DFT results

adsorbed InI₃ on hydroxylated alpha-Al₂O₃(0001), 15.3 bridging OH/nm², coverage 0.73 per nm², intact by HSE06-D3//r2SCAN+rVV10 (remark: not checked against measurements; counts from the monomer, though the vapour can be largely dimers) => binding energy to the surface (negative if bound) -2.78 eV
gaseous MoCl3Br2, name: dibromotrichloromolybdenum by ωB97M-V//ωB97X-D3(BJ) => Mo(4d) character of the hole left by vertical ionisation 62 %, Cl(3p) character of the hole left by vertical ionisation 21 %, Br(4p) character of the hole left by vertical ionisation 15 %, rms radius of the hole orbital for vertical ionization 1.7 Å
CNC(CH₃)NC(ads) → CH₃CNC(ads) + CN(ads) on Ru(0001) by rev-vdW-DF2 (remark: this method missed its lab check) => activation energy from the adsorbed reactant 1.40 eV
zircon-type ZrSiO₄, Al_Si center, in its lowest form at each charge by DD-r2SCAN (remark: not checked against measurements) => minimum eigenvalue of the elastic dipole tensor P(q = -1), electron chemical potential at the VBM (positive for a defect that expands the host) 5.7 eV, middle eigenvalue of the elastic dipole tensor, charge state -1, EF at the valence band maximum (positive for lattice expansion) 5.7 eV, highest principal component of the elastic dipole tensor, P_max (charge state -1, Fermi level at the valence band maximum, positive for expansion of the host) 13.4 eV
gaseous [LiF]2 by PBE0-D3(BJ) => molecular dipole moment 0.00 D, energy of the highest-lying occupied molecular orbital -8.91 eV, calculated H-L gap 8.46 eV, ZPE 18.8 kJ mol⁻¹, standard molar entropy S°_m(298 K) 261 J/(mol K), strongest infrared absorption peak, harmonic wavenumber 674 cm^-1
aqueous oxidation of the Si-H bond of SiH(SiH3)2-H (a cluster model of silicon) by H2O2 with HF, 3 further explicit waters, etchant at 1 mol/L, its parts already together, one-step oxidation by r2SCAN-D4/SMD//B3LYP-D4 (remark: this method missed its lab check; B3LYP-D4 and ωB97M-V disagree, so the saddle may be misplaced) => Δ‡G at 25 °C (greatest increase from the reactants or any preceding local minimum) 98.0 kJ mol⁻¹, log10 of the per-bond transition state theory rate in s⁻¹ at 25 °C with 1 M preformed etchant complex -4.4
CF₂ adsorption complex on clean Ir(111), coverage 0.98 per nm², intact by r2SCAN+rVV10 => shortest bond from adsorbate C to surface Ir 2.06 Å, largest change in C–F bond distance upon adsorption 0.053 Å
boron-doped ZrO₂ in the polar Pca2_1 phase, B on 6.25% of cation sites with compensating V_O on 1.56% of O sites, stress-free, one quasi-random Zr30B2O63 cell by PBEsol => mean strain-clamped static permittivity, electronic plus ionic 24.9, static dielectric constant along the long a axis at fixed strain 21.7, constant-strain static dielectric constant, b-axis component 25.7, static k value along the polar c axis at fixed strain 27.3
gaseous cyclo[CH2CH2CH2CH2CHCH] by PBE0-D3(BJ) => μ 0.37 D, highest occupied molecular orbital (HOMO) level -6.85 eV, calculated H-L gap 6.69 eV, zero-point energy 384.8 kJ mol⁻¹, S° at 298 K 309 J/(mol K)
atomic Si adsorbed on W(110) by RPBE//rev-vdW-DF2 (remark: the same calculation in rev-vdW-DF2 missed its lab check) => formation energy relative to SiH₄(g) and H₂(g) -1.03 eV
borophosphosilicate glass with three B and two P to 14 Si (modelled as Si28B6P4O75), one Ar atom, at one cell's bottleneck, in a ring of 7 Si, 1 B and 8 O atoms, centred 1.64 Å from the nearest atom of the undisturbed glass, closest contact Ar to B 2.52 Å, at the transition state by r2SCAN+rVV10 (remark: the glass is a bond-switching model) => harmonic vibrational frequency of the guest's highest mode with the glass atoms frozen 260 cm^-1, 2nd highest harmonic frequency of the guest (host atoms fixed) 120 cm^-1
gaseous InMeBr, name: bromo(methyl)indium by ωB97M-V//ωB97X-D3(BJ) => In(5s) character of the hole left by vertical ionisation 32 %, In(5p) character of the hole left by vertical ionisation 25 %, C(2p) character of the hole left by vertical ionisation 18 %, Br(4p) character of the hole left by vertical ionisation 14 %, contribution from outside the free atoms' occupied shells to the orbital emptied by vertical ionisation 7 %, rms radius of the hole orbital for vertical ionization 2.1 Å
Ru(CH₃C(O)CC(CH₃)O)* → Ru* + CH₃C(O)CC(CH₃)O* on the Al-terminated RuAl(100) surface by rev-vdW-DF2 => transition-state Ru–C bond length for the bond being broken 2.78 Å, magnitude of the imaginary vibrational wavenumber at the saddle point, slab kept rigid 86 cm^-1, total net Bader charge of the adsorbed species in the TS geometry -3.67 e, ZPE(TS) − ZPE(reactant state) -0.02 eV
dried non-crystalline SiO₂ featuring exposed, strained Si sites and free OH groups at an areal density of 1.4 nm⁻², reaction O-H* + Ge2H6 → O-GeH2(GeH3)* + H2, 1.45 nm² cell by r2SCAN+rVV10 (remark: this method missed its lab check on barriers; one patch of a glass that a learned potential made; the slab has a lower form) => activation energy from the adsorbed state 2.02 eV, ETS relative to the separated reactants 1.50 eV
gas-to-solid reaction forming one WSi₂(s) from W(CO)₆(g) and 2 SiH₃CH₃(g), with 6 CO(g), 2 H₂(g) and 2 CH₄(g) as by-products by rev-vdW-DF2 (remark: this method missed its lab check, putting depositions too far uphill) => electronic energy of reaction 3.12 eV, ΔG at 200 °C with each gas at 1 bar -1.45 eV, ΔG at 300 °C with each gas at 1 bar -2.33 eV, ΔG at 400 °C with each gas at 1 bar -3.21 eV
reaction of Al(CH₃)₂Cl with SiH₄ to form Al(SiH₃)(CH₃)₂ and HCl in the gas phase by r2SCAN-D4//ωB97X-D3(BJ) (remark: not checked against measurements; the saddle lies below the separated products) => enthalpy barrier at 298 K with respect to the free reactants on the singlet potential energy surface 145.0 kJ mol⁻¹
cleavage of hydrogen from surface-bound SiHCl, with SiCl and H both staying adsorbed, on CoSi₂(111) terminated by silicon by RPBE//rev-vdW-DF2 (remark: not checked against measurements) => surface reaction energy ΔE, each adsorbate in its own cell -0.29 eV
GaNi₂Y₂ (Immm), r2SCAN structure, axes a < b < c by PBEsol => ballistic conductance per unit area across the (001) plane 0.518 ×10¹⁵ S/m², ballistic conductance per unit area across the (100) plane 0.591 ×10¹⁵ S/m², ballistic conductance per unit area across the (010) plane 0.362 ×10¹⁵ S/m², ballistic conductance per unit area across the (110) plane 0.545 ×10¹⁵ S/m², ballistic conductance per unit area across the (101) plane 0.612 ×10¹⁵ S/m², ballistic conductance per unit area across the (011) plane 0.421 ×10¹⁵ S/m²
LaGaO₃ (perovskite), stress-free, space group Pnma by r2SCAN+rVV10 (remark: not checked against measurements) => O weight at the valence band maximum (VBM) 0.94, La weight at the valence band maximum (VBM) 0.05, normalized projection of the CBM onto Ga atoms 0.73, normalized projection of the CBM onto O atoms 0.22
VSi₂ (11-21) (P6₂22), outer planes as cut: VSi2/VSi2/VSi/Si at depths of 0.0/0.4/0.7/0.8 Å by rev-vdW-DF2 (remark: not checked against measurements) => γ_surf 2.15 J/m2
In(C₂HO₄)(H₂O)₆²⁺ (aq), pentagonal bipyramidal, singlet, ligand bound by 1 carboxyl O, protonated at carboxyl O; ligand, in any protonation state: oxalate by B3LYP-D4/C-PCM with 12 explicit outer waters => average bond distance between In and the carboxyl O of the ligand 2.272 Å, mean In–O(aqua) distance 2.260 Å, number of solute–outer water hydrogen bonds with the solute as donor 12, number of solute–outer water hydrogen bonds with the solute as acceptor 4
free-standing ZrO₂ slab (parent phase: polar orthorhombic Pca21, orientation: (100), cation layers: 6), polar axis c, 2×1 cell, bare by one-shot HSE06 on r2SCAN+rVV10 orbitals and geometries (remark: this method missed its lab check; the k-mesh can miss a band edge) => E_vac − E_VBM(bulk) averaged over both surfaces 8.53 eV
V_O near the m-HfO₂(001)/a-SiO₂ interface, 0.6 Å into the amorphous SiO2 from interface 1, total charge 0, reaction: the O vacancy + H2 → 2 H on its cations by r2SCAN+rVV10 (remark: one path at one site in one model; not checked against measurements) => ΔEIS vs. neutral site + H₂(g) 1.60 eV, energy of the final state with respect to the neutral site plus free H₂ 0.13 eV
one V atom on free-standing pristine monolayer 1H-WS2, where it lands, in a periodic sheet of 81 atoms by HSE06+rVV10 on r2SCAN+rVV10 geometries => E_HOMO − E_vac (atom side) -4.49 eV, E_LUMO vs. vacuum level on the side with the atom -3.48 eV
interstitial O in a stack of amorphous Al2O3 between TaN(001) electrodes, 2.9 Å inside the electrode from interface 1, 8.0×10¹³ per cm² by r2SCAN (remark: one site in one model; the defect moves or rebonds away from this site; includes a wider rearrangement of the stack; another form of the defect shifts it differently; only its sign was checked against measurements) => electron barrier shift (positive for an increase in effective work function) 0.31 eV
polar orthorhombic (Pca21) ZrO2 with Yb on 12.5% of the cation sites and compensating vacancies on 3.12% of the O sites, stress-free, one quasi-random Zr28Yb4O62 cell, single domain, axis 1 the long one and 3 along the polarization as counted from fluorite by r2SCAN (remark: not checked against measurements; uncertain, as one strain is very soft; functionals disagree widely) => d33 piezoelectric coefficient 0.3 pm/V
4H-SiC (P6₃mc), nearest-neighbor Cᵢ–Oᵢ pair, 4H polytype, charge +1, Cs symmetry, local vibrational mode: the 4th highest of 4, in a phonon gap by r2SCAN (remark: its lab check passed, but had no case like this) => harmonic wavenumber ν̃ 659 cm^-1, harmonic wavenumber after ¹⁶O → ¹⁸O isotopic substitution of the defect's oxygen 649 cm^-1, harmonic wavenumber for ²⁸Si → ³⁰Si substitution at a site 1.72 Å from the C atom of the defect 654 cm^-1
α-GaN, nearest-neighbor Mn_Ga–V_Ga pair, net spin 3 μB at charge -2 and 4 μB at charge -3 by HSE06 (remark: such energies were too low in their lab check) => Eem^vert (e⁻ capture, initial q = -2) 0.18 eV, E_abs for electron photoemission to the conduction band from q = -3 (vertical) 1.50 eV, vertical PL energy, valence band hole captured by the defect at q = -3 1.71 eV, E_abs for hole photoemission to the valence band from q = -2 (vertical) 3.03 eV
antipolar orthorhombic (Pbca) ZrO₂ where Ge occupies 3.12% of the cation sites and uncompensated vacancies occupy 1.56% of the O sites, stress-free, one quasi-random Zr31GeO63 cell by LDA (remark: not checked against measurements) => total energy difference with respect to the polar Pca2_1 polymorph -6.9 meV per formula unit
fcc Ag, B hopping between interstitial positions, path: the lowest for long-range travel by PBEsol => diffusion energy barrier 0.98 eV
diamond cubic Si (Fd-3m), interstitial Ir, in its lowest form at each charge by HSE06 (remark: the spin is unsure) => formation enthalpy change ΔHf of the defect (q = +1, EF = E_VBM) at -1.5% hydrostatic volumetric strain 128 meV, formation enthalpy change ΔHf of the defect (q = +1, EF = E_VBM) at +1.5% hydrostatic volumetric strain -122 meV, change in defect formation energy at -2% biaxial strain in the (001) plane, most favorable orientation, charge state +1, Fermi level at the VBM 179 meV, change in defect formation energy at +2% biaxial strain in the (001) plane, most favorable orientation, charge state +1, Fermi level at the VBM -106 meV, ΔE_form (-1% strain, uniaxial stress ∥ [110], q = +1, EF at VBM, most stable orientation) 59 meV, ΔE_form (+1% strain, uniaxial stress ∥ [110], q = +1, EF at VBM, most stable orientation) -57 meV
dissociation of adsorbed BO into adsorbed B and O on Mo(321) by optB88-vdW//rev-vdW-DF2 (remark: not checked against measurements) => surface reaction energy ΔE, each adsorbate in its own cell 0.08 eV